{"compound": "wurtzite AlN", "space_group": "P63mc", "system": "Be on Al's site next to Sc on Al's site, charge +1, spin 1, about C1 symmetry, nucleus: Al with 4 N at 1.85 to 1.94 Å, 3.81 Å from the atom with the most spin", "method": "HSE", "²⁷Al quadrupolar coupling constant [MHz]": 8.07, "asymmetry of the EFG tensor": 0.55, "spin-up minus spin-down electron count in the atom's Voronoi cell [electrons]": -0.002, "local s-channel spin population (PAW-sphere projection) [electrons]": -0.003, "Np↑ − Np↓ in the atom's PAW sphere [electrons]": -0.003, "atomic d spin population ρd (PAW sphere) [electrons]": 0.004}
{"compound": "α-Al2O3", "space_group": "R-3c", "system": "point defect Nb_Al, charge 0, spin 1, about C3 symmetry, nucleus: Al with 6 O at 1.84 to 2.00 Å, 3.49 Å from the atom with the most spin, mean of 3 alike", "method": "HSE", "²⁷Al quadrupolar coupling constant [MHz]": -4.99, "asymmetry of the EFG tensor": 0.39, "spin-up minus spin-down electron count in the atom's Voronoi cell [electrons]": 0.004, "local s-channel spin population (PAW-sphere projection) [electrons]": 0.002, "Np↑ − Np↓ in the atom's PAW sphere [electrons]": 0.002, "atomic d spin population ρd (PAW sphere) [electrons]": 0.001}